{"formula": "monoclinic BeS", "sg": "P21, No. 4", "experiment": "BeS (sphalerite, F-43m): formation enthalpy -56.1 kcal/mol (powder)", "xc": "r2SCAN meta-GGA", "formation energy per atom [eV/atom]": -1.13}
{"formula": "trigonal Ti5Re3Pt", "sg": "P3m1, No. 156", "xc": "DFT-LDA", "formation energy per atom [eV/atom]": -0.56}
{"formula": "monoclinic BiIn2O3F3", "sg": "P2/c, No. 13", "xc": "r2SCAN+rVV10", "formation energy per atom [eV/atom]": -2.21}
{"formula": "triclinic Zn7Ge(SH)8Cl8", "sg": "P1, No. 1", "xc": "r2SCAN meta-GGA", "formation energy per atom [eV/atom]": -0.77}
{"formula": "hexagonal NaW2N3", "sg": "P63/mmc, No. 194", "xc": "r2SCAN meta-GGA", "formation energy per atom [eV/atom]": -0.66}
{"formula": "orthorhombic CaLaAlSiN4", "sg": "Pca21, No. 29", "xc": "HSE06 hybrid DFT", "formation energy per atom [eV/atom]": -1.29}
{"formula": "tetragonal LaScGe", "sg": "I4/mmm, No. 139", "xc": "r2SCAN meta-GGA", "formation energy per atom [eV/atom]": -0.83}
{"formula": "trigonal K3Ir9In3Sn8", "sg": "P3m1, No. 156", "xc": "r2SCAN+rVV10", "formation energy per atom [eV/atom]": -0.13}
{"formula": "cubic PbMg24Zn7O32", "sg": "Pm-3m, No. 221", "xc": "r2SCAN meta-GGA", "formation energy per atom [eV/atom]": -2.55}
{"formula": "MgPH", "sg": "P42/mbc", "xc": "HSE06 hybrid DFT", "formation energy per atom [eV/atom]": -0.41}
{"formula": "orthorhombic CdZn2O3", "sg": "Cmc21, No. 36", "xc": "r2SCAN+rVV10", "formation energy per atom [eV/atom]": -1.51}
{"formula": "monoclinic Nb2TeSe3I4", "sg": "Pc, No. 7", "xc": "r2SCAN+rVV10", "formation energy per atom [eV/atom]": -0.56}